rock salt Al0.67Sc0.33N with Zn on 2.08% of the cation sites and Ti on 2.08% of the cation sites, stress-free, one quasi-random Al30Sc16TiZnN48 cell
functional: r2SCAN+rVV10
effective coordination number of Ti: 5.9
mean bond length of Ti: 2.069 Å
effective coordination number of N: 5.8
mean bond length of N: 2.099 Å

tetragonal (P42/nmc) Hf0.5Zr0.5O2 with Ti on 12.5% of the cation sites, clamped to the polar phase's (111) plane at +2% biaxial strain, in its own lowest orientation, one quasi-random Hf14Zr14Ti4O64 cell
functional: r2SCAN+rVV10
remark: the tetragonal cell is distorted, and is tetragonal only on average
effective coordination number of Ti: 5.0
mean bond length of Ti: 1.927 Å
effective coordination number of Hf: 6.1
mean bond length of Hf: 2.108 Å
effective coordination number of Zr: 6.4
mean bond length of Zr: 2.137 Å